[r2SCAN+rVV10] β-Si3N4(10-10) with 4.5 NH2 and 4.5 NH per nm², Zr atom (bonded to 4 Cl, and to 2 N of the surface) of intact adsorbed ZrCl4, coverage 0.76 per nm²: shortest Zr–Cl bond = 2.38 Å, longest Zr–Cl bond length = 2.48 Å, shortest Zr–N_surf bond distance = 2.33 Å, longest adsorbate–surface Zr–N bond = 2.34 Å, z coordinate relative to the highest non-hydrogen atom of the slab without adsorbate = 1.4 Å
[r2SCAN+rVV10] bare (101) surface of anatase TiO2, Zr atom (bonded to 4 Cl, and to 3 O of the surface) of intact adsorbed ZrCl4, coverage 0.86 × 10¹⁴ cm⁻²: shortest Zr–Cl bond = 2.35 Å, longest Zr–Cl bond length = 2.59 Å, shortest Zr–O_surf bond distance = 2.09 Å, longest adsorbate–surface Zr–O bond = 2.79 Å, z coordinate relative to the highest non-hydrogen atom of the slab without adsorbate = 1.4 Å